Calculations on a substrate-free layer, 1.04 nm thick, parallel to the (100) plane of ruthenium aluminide (RuAl) [Pm-3m, No. 221] (7 atomic layers, Al-terminated on both sides, ordered H adlayer of 5.6 atoms/nm² on the top surface) with PBEsol on rescaled r²SCAN geometries yield an electronic density of states D(E_F) per atom of the conducting material of 0.653 states/(eV atom).